Q: What does r²SCAN give for CsLiN2H4S2O6 in P-1, #2?
A: The elastic stiffness constant C11 is 47.8 GPa, the elastic stiffness constant C12 is 16.8 GPa, the elastic stiffness constant C13 is 15.9 GPa, the elastic stiffness constant C22 is 36.1 GPa, the elastic stiffness constant C23 is 10.7 GPa and the elastic stiffness constant C33 is 26.3 GPa.

Task: estimate the r²SCAN result for Rb2Nb3O5Cl7 in C2/c, #15.
Answer: elastic stiffness constant C46 -5.7 GPa

Task: estimate the r²SCAN+rVV10 result for La8AsSe3S4 in R-3m, #166.
Answer: elastic stiffness constant C11 134 GPa, elastic stiffness constant C12 43.3 GPa, elastic stiffness constant C13 63.0 GPa, elastic stiffness constant C33 115 GPa, elastic stiffness constant C44 65.4 GPa and elastic stiffness constant C14 -28.7 GPa

Task: estimate the r²SCAN result for TlCuPO4 in C2/c, #15.
Answer: elastic stiffness constant C44 9.3 GPa, elastic stiffness constant C55 21.3 GPa, elastic stiffness constant C66 27.6 GPa, elastic stiffness constant C15 9.3 GPa, elastic stiffness constant C25 -4.6 GPa and elastic stiffness constant C35 -2.8 GPa

Task: estimate the r²SCAN result for intermetallic MnFe4Ga in P-1, #2.
Answer: elastic stiffness constant C45 -12.8 GPa, elastic stiffness constant C46 4.1 GPa and elastic stiffness constant C56 13.0 GPa

Q: What does r²SCAN give for AuRu(SO4)2 in P-1?
A: The elastic stiffness constant C24 is -2.9 GPa, the elastic stiffness constant C25 is 12.7 GPa, the elastic stiffness constant C26 is -26.7 GPa, the elastic stiffness constant C34 is -18.8 GPa, the elastic stiffness constant C35 is 40.5 GPa and the elastic stiffness constant C36 is -24.5 GPa.

Task: estimate the r²SCAN+rVV10 result for C12H12Br4CuN2 in P-1, #2.
Answer: elastic stiffness constant C24 2.1 GPa, elastic stiffness constant C25 -0.8 GPa, elastic stiffness constant C26 0.5 GPa, elastic stiffness constant C34 -5.6 GPa, elastic stiffness constant C35 2.4 GPa and elastic stiffness constant C36 -3.0 GPa

Task: estimate the r²SCAN result for Ba3RhAu in P21/m.
Answer: elastic stiffness constant C11 32.6 GPa, elastic stiffness constant C12 14.5 GPa, elastic stiffness constant C13 15.2 GPa, elastic stiffness constant C22 38.2 GPa, elastic stiffness constant C23 16.7 GPa and elastic stiffness constant C33 20.8 GPa

Q: What does r²SCAN give for thallium aluminum vanadium oxide (TlAlV2O8) in C2/m, #12?
A: The elastic stiffness constant C11 is 122 GPa, the elastic stiffness constant C12 is 74.6 GPa, the elastic stiffness constant C13 is 51.6 GPa, the elastic stiffness constant C22 is 236 GPa, the elastic stiffness constant C23 is 71.5 GPa and the elastic stiffness constant C33 is 150 GPa.

Q: What does r²SCAN+rVV10 give for MnTe2S6 in C2/m, #12?
A: The elastic stiffness constant C46 is 0.7 GPa.

Q: What does r²SCAN give for intermetallic Cu3Zn5 in P4/mmm, #123?
A: The elastic stiffness constant C11 is 135 GPa, the elastic stiffness constant C12 is 121 GPa, the elastic stiffness constant C13 is 119 GPa, the elastic stiffness constant C33 is 130 GPa, the elastic stiffness constant C44 is 93.3 GPa and the elastic stiffness constant C66 is 97.1 GPa.

Q: What does r²SCAN give for Al10Si2O19 in Pm, #6?
A: The elastic stiffness constant C44 is 87.3 GPa, the elastic stiffness constant C55 is 70.1 GPa, the elastic stiffness constant C66 is 69.5 GPa, the elastic stiffness constant C15 is 6.3 GPa, the elastic stiffness constant C25 is -3.6 GPa and the elastic stiffness constant C35 is 9.0 GPa.

Q: What does r²SCAN give for scandium iron boride (ScFeB4) in Pbam, #55?
A: The elastic stiffness constant C44 is 186 GPa, the elastic stiffness constant C55 is 189 GPa and the elastic stiffness constant C66 is 259 GPa.

Task: estimate the r²SCAN result for ferrous mercury thiocyanate in I-4, #82.
Answer: elastic stiffness constant C16 -0.6 GPa

Q: What does r²SCAN give for EuGd2BeO5 in P21/c?
A: The elastic stiffness constant C46 is 5.4 GPa.

Q: What does r²SCAN give for intermetallic HfZrNiIr in F-43m, #216?
A: The elastic stiffness constant C11 is 204 GPa, the elastic stiffness constant C12 is 162 GPa and the elastic stiffness constant C44 is 53.5 GPa.